Simulation summary

## LiBi3O4Cl2 (space group Amm2)
r²SCANh results
computed smallest direct gap: 4.06 eV
mass density: 7.10 g/cm³
formation energy with respect to competing phases: 6 meV per atom

## LiAgO (space group I4/mmm)
HSE06 results
computed smallest direct gap: 3.03 eV

## KCr2SbO6 (space group P63/mcm)
r²SCAN results
computed smallest direct gap: 3.03 eV

## CsPbSn (space group I-4)
HSE06 results
computed smallest direct gap: 0.87 eV